{"compound": "InHg₆Na", "space_group": "Cmmm, #65", "method": "r2SCAN", "permittivity at 633 nm (ε1)": -5.0, "permittivity at 633 nm (ε2)": 21}
{"compound": "TaZn8", "space_group": "I4/mmm", "method": "r2SCAN", "permittivity at 633 nm (ε1)": 1.5, "permittivity at 633 nm (ε2)": 31}